Compound	Case	Functional	Remark	Result
freestanding (010)-oriented ZrO$_2$ thin film 6 cation layers thick, cut from the ferroelectric orthorhombic Pca2_1 phase	c as the polar axis, uptake of 4 H$_2$O per surface in a 27 Å² cell	r2SCAN+rVV10	not checked against measurements	mean cation Bader charge in cation layer 1 (counted from the surface, mean of both faces) 2.69 e; mean cation Bader charge in cation layer 2 (counted from the surface, mean of both faces) 2.68 e; mean cation Bader charge in cation layer 3 (counted from the surface, mean of both faces) 2.68 e
free-standing rutile (P42/mnm) TiO$_2$(110) slab with 4 cation layers	2×1 cell, 3 O replaced by 2 N, done 1 times on each face per 38 Å²	r2SCAN+rVV10	not checked against measurements	mean cation Bader charge in cation layer 1 (counted from the surface, mean of both faces) 2.20 e; mean cation Bader charge in cation layer 2 (counted from the surface, mean of both faces) 2.33 e
freestanding GeO$_2$ thin film with (100) surfaces and 6 cation layers derived from the orthorhombic α-PbO$_2$-type structure (Pbcn)	indexed in a 4.3 × 5.3 × 4.8 Å basis, double-sided H$_2$O adsorption, 3 per side per 25 Å² cell	r2SCAN+rVV10	not checked against measurements; some molecules are loosely bound and turn easily; sensitive to the arrangement of H	mean cation Bader charge in cation layer 1 (counted from the face with the higher vacuum level) 2.58 e; mean cation Bader charge in cation layer 2 (counted from the face with the higher vacuum level) 2.59 e; mean cation Bader charge in cation layer 3 (counted from the face with the higher vacuum level) 2.59 e; mean cation Bader charge in cation layer 4 (counted from the face with the higher vacuum level) 2.59 e; mean cation Bader charge in cation layer 5 (counted from the face with the higher vacuum level) 2.59 e; mean cation Bader charge in cation layer 6 (counted from the face with the higher vacuum level) 2.58 e
isolated HfO$_2$(101) slab of 6 cation layers cleaved from the bulk polar orthorhombic Pmn21 phase	Miller indices on a 3.4 × 5.1 × 3.8 Å lattice, 2 H$_2$O per 26 Å² cell on each face, face names set by the polarization of the unrelaxed cut	r2SCAN+rVV10	not checked against measurements; the film left that phase as it relaxed, and what it became depends on the search	mean cation Bader charge in cation layer 1 (counted from the polarization's positive face) 2.66 e; mean cation Bader charge in cation layer 2 (counted from the polarization's positive face) 2.66 e; mean cation Bader charge in cation layer 3 (counted from the polarization's positive face) 2.66 e; mean cation Bader charge in cation layer 4 (counted from the polarization's positive face) 2.66 e; mean cation Bader charge in cation layer 5 (counted from the polarization's positive face) 2.66 e; mean cation Bader charge in cation layer 6 (counted from the polarization's positive face) 2.66 e
vacuum-separated Hf$_{0.5}$Zr$_{0.5}$O$_2$ (101) slab containing 2 cation planes and constructed from the tetragonal structure (space group P42/nmc)	indexed with a = 3.6 Å, b = 3.6 Å, c = 5.2 Å, Hf and Zr on alternating planes, each surface with 4 × (2 F in place of one O) per 45 Å²	r2SCAN+rVV10	not checked against measurements; the film left that phase as it relaxed, and what it became depends on the search	mean cation Bader charge in cation layer 1 (counted from the face with the higher vacuum level) 2.76 e; mean cation Bader charge in cation layer 2 (counted from the face with the higher vacuum level) 2.76 e